First-principles data

surface of amorphous InGaZnO$_4$, initially bare, with 6.0 HBr per nm² added, recoil ejection of Br from the surface, PKA: outermost Br with 1 Br–Zn bond to the surface, E$_{PKA}$ = 4.982 eV, direction: outward normal, cell: 1.16 nm², temperature: 0 K, one trajectory by r2SCAN molecular dynamics (remark: a learned potential made the glass) → elevation of Br relative to its starting height at an elapsed time of 14.8 fs 0.50 angstrom, elevation of Br relative to its starting height at an elapsed time of 31.3 fs 1.00 angstrom, elevation of Br relative to its starting height at an elapsed time of 50.8 fs 1.52 angstrom, elevation of Br relative to its starting height at an elapsed time of 73.3 fs 2.02 angstrom, elevation of Br relative to its starting height at an elapsed time of 100.3 fs 2.52 angstrom, elevation of Br relative to its starting height at an elapsed time of 131.8 fs 3.01 angstrom